{"compound": "intermetallic Fe3Mo", "space_group": "Pm-3n, cubic", "method": "r2SCAN", "remark": "doubtful", "density [g/cm³]": 8.637, "mean distance to the nearest neighbour [Å]": 2.400, "lattice constant a [Å]": 4.662, "mean distance from the Mo site to its 12 nearest neighbours [Å]": 2.606}
{"compound": "intermetallic Zr8In4Zn3Ga", "space_group": "I4/mmm, tetragonal", "method": "r2SCAN", "density [g/cm³]": 7.503, "mean distance to the nearest neighbour [Å]": 2.945, "lattice constant a [Å]": 6.140, "lattice constant c [Å]": 17.08, "mean distance from the Zn site to its 12 nearest neighbours [Å]": 2.960}
{"compound": "Pt4AgPdPb2", "space_group": "I4/mmm", "method": "PBEsol", "density [g/cm³]": 17.19, "mean distance to the nearest neighbour [Å]": 2.883, "lattice constant a [Å]": 5.792, "lattice constant c [Å]": 8.116, "mean distance from the Pb site to its 12 nearest neighbours [Å]": 2.887}
{"compound": "ordered In0.5Al1.5NP", "space_group": "P3m1, trigonal", "method": "r2SCAN", "density [g/cm³]": 3.593, "mean distance to the nearest neighbour [Å]": 2.128, "lattice constant a [Å]": 3.590, "lattice constant c [Å]": 11.83, "mean distance from the In site to its 4 nearest neighbours [Å]": 2.185}
{"compound": "titanium hafnium oxide (Ti2Hf2O7)", "space_group": "C2/m, monoclinic", "method": "r2SCAN", "density [g/cm³]": 6.131, "mean distance to the nearest neighbour [Å]": 1.962, "lattice constant a [Å]": 6.576, "lattice constant b [Å]": 8.876, "lattice constant c [Å]": 5.323, "β of the conventional cell [°]": 100.1}
{"compound": "ordered Rb0.5Cs0.5O3", "space_group": "Cmmm, orthorhombic", "method": "r2SCAN", "density [g/cm³]": 3.313, "mean distance to the nearest neighbour [Å]": 1.721, "lattice constant a [Å]": 5.833, "lattice constant b [Å]": 8.297, "lattice constant c [Å]": 6.511, "mean distance from the Cs site to its 14 nearest neighbours [Å]": 3.188}
{"compound": "Mg3S2Te", "space_group": "P-3m1, trigonal", "method": "r2SCAN", "density [g/cm³]": 3.611, "mean distance to the nearest neighbour [Å]": 2.712, "lattice constant a [Å]": 3.855, "lattice constant c [Å]": 18.91, "mean distance from the Mg site to its 6 nearest neighbours [Å]": 2.730}
{"compound": "Ga2AlB2As5", "space_group": "R3m, rhombohedral", "system": "R3m chemical order, 30% hetero-pairs", "method": "HSE06", "density [g/cm³]": 4.909, "mean distance to the nearest neighbour [Å]": 2.237, "lattice constant a [Å]": 3.758, "lattice constant c [Å]": 93.37}
{"compound": "ordered Mg0.25Zn0.75Se0.25Te0.75", "space_group": "Amm2, orthorhombic", "method": "r2SCAN", "density [g/cm³]": 5.006, "mean distance to the nearest neighbour [Å]": 2.599, "lattice constant a [Å]": 4.300, "lattice constant b [Å]": 8.623, "lattice constant c [Å]": 12.21, "mean distance from the Mg site to its 4 nearest neighbours [Å]": 2.706}
{"compound": "ZnPbSeTe", "space_group": "P3m1", "method": "r2SCAN", "density [g/cm³]": 5.949, "mean distance to the nearest neighbour [Å]": 2.673, "lattice constant a [Å]": 4.277, "lattice constant c [Å]": 25.33, "mean distance from the Pb site to its 4 nearest neighbours [Å]": 3.067}
{"compound": "ordered PbCd0.5Zn0.5OS", "space_group": "P3m1, trigonal", "method": "r2SCAN+rVV10", "density [g/cm³]": 7.062, "mean distance to the nearest neighbour [Å]": 2.233, "lattice constant a [Å]": 3.867, "lattice constant c [Å]": 12.49, "mean distance from the Pb site to its 3 nearest neighbours [Å]": 2.408}
{"compound": "Rh4BiP3S4", "space_group": "P1", "system": "P1 order with 42% unlike pairs", "method": "HSE06", "density [g/cm³]": 7.289, "mean distance to the nearest neighbour [Å]": 2.272, "lattice constant a [Å]": 8.076, "lattice constant b [Å]": 8.147, "lattice constant c [Å]": 8.153}
{"compound": "calcium cobalt oxide (Ca3CoO)", "space_group": "Pm-3m, cubic", "method": "r2SCAN", "density [g/cm³]": 3.001, "mean distance to the nearest neighbour [Å]": 2.578, "lattice constant a [Å]": 4.762, "mean distance from the Co site to its 12 nearest neighbours [Å]": 3.367}
{"compound": "SrPd2SnP", "space_group": "I4mm", "method": "r2SCAN", "density [g/cm³]": 7.240, "mean distance to the nearest neighbour [Å]": 2.668, "lattice constant a [Å]": 4.459, "lattice constant c [Å]": 10.39, "mean distance from the Sn site to its 5 nearest neighbours [Å]": 2.671}
{"compound": "intermetallic MnFe3", "space_group": "P4/mmm, tetragonal", "method": "PBEsol", "density [g/cm³]": 8.584, "mean distance to the nearest neighbour [Å]": 2.406}
{"compound": "MnCo2Ge", "space_group": "Fm-3m", "system": "-1.5% biaxial strain in the (001) plane", "method": "PBEsol", "density [g/cm³]": 9.127, "mean distance to the nearest neighbour [Å]": 2.439, "shortest distance from Ge to its first shell of neighbours [Å]": 2.439, "longest distance from Ge to its first shell of neighbours [Å]": 2.439, "strain normal to the (001) plane [%]": 1.908}
{"compound": "intermetallic TiRhCoCd", "space_group": "F-43m, cubic", "method": "PBEsol", "density [g/cm³]": 9.448, "mean distance to the nearest neighbour [Å]": 2.639, "lattice constant a [Å]": 6.095, "mean distance from the Cd site to its 8 nearest neighbours [Å]": 2.639}
{"compound": "intermetallic InZnBi", "space_group": "Cm, monoclinic", "method": "PBEsol", "density [g/cm³]": 8.696, "mean distance to the nearest neighbour [Å]": 2.736, "lattice constant a [Å]": 7.827, "lattice constant b [Å]": 5.677, "lattice constant c [Å]": 6.975, "β of the conventional cell [°]": 106.4}
{"compound": "intermetallic FeCo3", "space_group": "Pm-3m, cubic", "method": "PBEsol", "remark": "doubtful", "density [g/cm³]": 9.071, "mean distance to the nearest neighbour [Å]": 2.469, "mean distance from the Fe site to its 12 nearest neighbours [Å]": 2.469}
{"compound": "rubidium titanium tungsten nitride (Rb2TiWN4)", "space_group": "I-4, tetragonal", "method": "r2SCAN", "density [g/cm³]": 5.115, "mean distance to the nearest neighbour [Å]": 2.171, "lattice constant a [Å]": 5.923, "lattice constant c [Å]": 8.490, "mean distance from the Rb site to its 4 nearest neighbours [Å]": 3.092}
{"compound": "Ga5AlN3As3", "space_group": "P3m1", "method": "r2SCAN", "density [g/cm³]": 5.378, "mean distance to the nearest neighbour [Å]": 2.093, "lattice constant a [Å]": 3.569, "lattice constant c [Å]": 17.98, "mean distance from the Ga site to its first shell of neighbours [Å]": 2.070}
{"compound": "Al3B2Sb3As2", "space_group": "R3m, rhombohedral", "method": "r2SCAN", "density [g/cm³]": 4.526, "mean distance to the nearest neighbour [Å]": 2.370, "lattice constant a [Å]": 3.977, "lattice constant c [Å]": 49.64, "mean distance from the Sb site to its 4 nearest neighbours [Å]": 2.510}
{"compound": "C2H6Cl2STe", "space_group": "P21", "method": "HSE06+D3", "density [g/cm³]": 2.316, "mean distance to the nearest neighbour [Å]": 1.508, "lattice constant a [Å]": 6.713, "lattice constant b [Å]": 6.899, "lattice constant c [Å]": 8.154, "β of the conventional cell [°]": 98.23}
{"compound": "intermetallic NbMnRuGa", "space_group": "F-43m, cubic", "system": "under biaxial strain of -4.5% in the (001) plane", "method": "PBEsol", "density [g/cm³]": 9.950, "mean distance to the nearest neighbour [Å]": 2.591, "shortest distance from Nb to its first shell of neighbours [Å]": 2.591, "longest distance from Nb to its first shell of neighbours [Å]": 2.591, "strain normal to the (001) plane [%]": 6.088}